According to r2SCAN, with independent particles, PuNi3-type Ni₃Y has a film extinction coefficient at 365 nm of 2.69 and a real part of the film's complex refractive index at 365 nm of 1.96.
At the r2SCAN+rVV10, with independent particles level, CrSe₂ in P-3m1 shows a film extinction coefficient at 365 nm of 1.89 and a real part of the film's complex refractive index at 365 nm of 2.47.
At the r2SCAN, with independent particles level, HgPr₂O₂ in I4/mmm shows a film extinction coefficient at 365 nm of 0.31 and a real part of the film's complex refractive index at 365 nm of 1.97.
At the r2SCAN, with independent particles level, Hf₂Te₃ in R-3 shows a film extinction coefficient at 365 nm of 1.56 and a real part of the film's complex refractive index at 365 nm of 2.80.
At the r2SCAN, with independent particles level, HgCu₄Nd in F-43m shows a film extinction coefficient at 365 nm of 2.59 and a real part of the film's complex refractive index at 365 nm of 1.78.
At the r2SCAN+rVV10, with independent particles level, SnZrTe in I4/mmm shows a film extinction coefficient at 365 nm of 1.95 and a real part of the film's complex refractive index at 365 nm of 3.17.
According to r2SCAN+U, with independent particles, Fe₂Bi₅O₁₂ in C2/m has a film extinction coefficient at 365 nm of 0.57 and a real part of the film's complex refractive index at 365 nm of 2.53.
According to r2SCAN, with independent particles, Heusler Co2MnGa in Fm-3m has a film extinction coefficient at 365 nm of 3.67 and a real part of the film's complex refractive index at 365 nm of 2.20.
At the r2SCAN, with independent particles level, Mn₃MoB₄ in Pm shows a film extinction coefficient at 365 nm of 2.52 and a real part of the film's complex refractive index at 365 nm of 2.74.
According to r2SCAN, with independent particles, Pd₂GdSi in Pnma has a film extinction coefficient at 365 nm of 2.26 and a real part of the film's complex refractive index at 365 nm of 2.36.
At the r2SCAN with the gap of HSE06, with independent particles level, TaNiO₄ in I4₁md shows a film extinction coefficient at 365 nm of 0.68 and a real part of the film's complex refractive index at 365 nm of 2.20.
At the r2SCAN, with independent particles level, Sc2Cu5Al5 in Pmmm shows a film extinction coefficient at 365 nm of 3.00 and a real part of the film's complex refractive index at 365 nm of 2.64.
At the r2SCAN+U with the gap of HSE06, with independent particles level, Mn₃Ni₃₄O₄₀ in I4/mmm shows a film extinction coefficient at 365 nm of 0.03 and a real part of the film's complex refractive index at 365 nm of 2.49.
At the r2SCAN, with independent particles level, ZnPr₂Sb₄ in P-4m2 shows a film extinction coefficient at 365 nm of 2.59 and a real part of the film's complex refractive index at 365 nm of 2.99.
According to r2SCAN with the gap of HSE06, with independent particles, TaZr₃Ca₃LiO₁₂ in P2₁ has a film extinction coefficient at 365 nm of 0.00 and a real part of the film's complex refractive index at 365 nm of 2.10.
According to r2SCAN, with independent particles, InZn₃Sc₄ in R-3m has a film extinction coefficient at 365 nm of 2.35 and a real part of the film's complex refractive index at 365 nm of 2.15.
At the r2SCAN with the gap of HSE06, with independent particles level, NiBa₃O₄ in R-3c shows a film extinction coefficient at 365 nm of 0.00 and a real part of the film's complex refractive index at 365 nm of 2.08.
According to r2SCAN, with independent particles, Bi₄Ag₃Ba₂Li in P-4m2 has a film extinction coefficient at 365 nm of 2.47 and a real part of the film's complex refractive index at 365 nm of 2.37.
According to r2SCAN, with independent particles, CdO in Pm-3m has a film extinction coefficient at 365 nm of 0.80 and a real part of the film's complex refractive index at 365 nm of 2.43.
According to r2SCAN with the gap of HSE06, with independent particles, AcGaO3 in Pm-3m has a film extinction coefficient at 365 nm of 0.00 and a real part of the film's complex refractive index at 365 nm of 2.12.
At the r2SCAN, with independent particles level, AlY₅Te₄ in I4/m shows a film extinction coefficient at 365 nm of 1.33 and a real part of the film's complex refractive index at 365 nm of 2.50.
At the r2SCAN, with independent particles level, V6O11 in P-1 shows a film extinction coefficient at 365 nm of 0.60 and a real part of the film's complex refractive index at 365 nm of 2.65.
At the r2SCAN, with independent particles level, AlZnGd in P6₃/mmc shows a film extinction coefficient at 365 nm of 2.27 and a real part of the film's complex refractive index at 365 nm of 2.59.
At the r2SCAN, with independent particles level, TaBa₃O₆ in C2/m shows a film extinction coefficient at 365 nm of 0.01 and a real part of the film's complex refractive index at 365 nm of 2.01.